Computed values

AMSET without the carriers' screening of phonons (r2SCAN's bands fitted to HSE06's, with spin-orbit coupling) run on Ru2TiSi [Fm-3m] finished: fraction of hole scattering due to polar phonons in the pure crystal at 900 K = 97 %, thermoelectric power factor (PF) anisotropy ratio, best/worst axis, with hole doping optimized for the best axis (AMSET, T = 900 K) = 1.0, maximum p-type power factor along the best axis at 900 K from AMSET = 54.0 μW/(cm K²), σ (p = 10¹⁹ cm⁻³, 900 K, AMSET) = 162 S/cm, AMSET-calculated mobility at 900 K for a hole concentration of 10¹⁹ cm⁻³ = 100 cm²/Vs
r2SCAN run on Ru2ZrSi [Fm-3m, no. 225], temperature: 900, carriers: holes, doping: 19 finished: fraction of hole scattering due to polar phonons in the pure crystal at 900 K = 86 %, inverse hole lifetime due to polar phonons in the impurity-free crystal at 900 K = 51.7 per ps, hole deformation potential = 2.7 eV, high-frequency dielectric constant ε_∞ used in the AMSET calculation = 27.5, static permittivity entered in the AMSET transport calculation = 57.1, effective polar-optical-phonon (POP) energy = 39 meV
AMSET without the carriers' screening of phonons (r2SCAN's bands fitted to HSE06's, with spin-orbit coupling) run on Ag2InGaTe3Se [P1, no. 1], temperature: 900, bands: hse06, carriers: holes, doping: 19 finished: fraction of hole scattering due to polar phonons in the pure crystal at 900 K = 89 %, inverse hole lifetime due to polar phonons in the impurity-free crystal at 900 K = 116.8 per ps, σ (p = 10¹⁹ cm⁻³, 900 K, AMSET) = 26 S/cm, Seebeck coefficient calculated with AMSET at 900 K and a hole concentration of 10¹⁹ cm⁻³ = 429 μV K⁻¹
AMSET without the carriers' screening of phonons (r2SCAN's bands fitted to HSE06's, with spin-orbit coupling) run on Cu2SiTe3 [Pnnm, no. 58], temperature: 900, bands: hse06, carriers: holes, doping: 19 finished: fraction of hole scattering due to polar phonons in the pure crystal at 900 K = 79 %, inverse hole lifetime due to polar phonons in the impurity-free crystal at 900 K = 45.0 per ps, Seebeck coefficient calculated with AMSET at 900 K and a hole concentration of 10¹⁹ cm⁻³ = 405 μV K⁻¹
AMSET without the carriers' screening of phonons (r2SCAN's bands fitted to HSE06's, with spin-orbit coupling) run on Sn2SeS [Pmn2_1, no. 31], temperature: 900, bands: hse06, carriers: holes, doping: 19 finished: fraction of hole scattering due to polar phonons in the pure crystal at 900 K = 85 %, inverse hole lifetime due to polar phonons in the impurity-free crystal at 900 K = 192.9 per ps, Seebeck coefficient calculated with AMSET at 900 K and a hole concentration of 10¹⁹ cm⁻³ = 430 μV K⁻¹
AMSET without the carriers' screening of phonons (r2SCAN's bands fitted to HSE06's, with spin-orbit coupling) run on MgAgSb [I-4c2, no. 120], temperature: 900, bands: hse06, carriers: holes, doping: 19 finished: fraction of hole scattering due to polar phonons in the pure crystal at 900 K = 80 %, inverse hole lifetime due to polar phonons in the impurity-free crystal at 900 K = 70.1 per ps, σ (p = 10¹⁹ cm⁻³, 900 K, AMSET) = 256 S/cm, Seebeck coefficient calculated with AMSET at 900 K and a hole concentration of 10¹⁹ cm⁻³ = 58 μV K⁻¹
AMSET without the carriers' screening of phonons (r2SCAN's bands fitted to HSE06's, with spin-orbit coupling) run on NaBiTeSe [F-43m, no. 216] finished: fraction of hole scattering due to polar phonons in the pure crystal at 900 K = 98 %, thermoelectric power factor (PF) anisotropy ratio, best/worst axis, with hole doping optimized for the best axis (AMSET, T = 900 K) = 1.0, maximum p-type power factor along the best axis at 900 K from AMSET = 7.8 μW/(cm K²), σ (p = 10¹⁹ cm⁻³, 900 K, AMSET) = 2 S/cm, AMSET-calculated mobility at 900 K for a hole concentration of 10¹⁹ cm⁻³ = 1 cm²/Vs
AMSET without the carriers' screening of phonons (r2SCAN's bands fitted to HSE06's, with spin-orbit coupling) run on ZnTeO4 [P2/c, no. 13] finished: fraction of hole scattering due to polar phonons in the pure crystal at 900 K = 98 %, thermoelectric power factor (PF) anisotropy ratio, best/worst axis, with hole doping optimized for the best axis (AMSET, T = 900 K) = 2.5, maximum p-type power factor along the best axis at 900 K from AMSET = 3.1 μW/(cm K²), σ (p = 10¹⁹ cm⁻³, 900 K, AMSET) = 0.00 S/cm, AMSET-calculated mobility at 900 K for a hole concentration of 10¹⁹ cm⁻³ = 0.0 cm²/Vs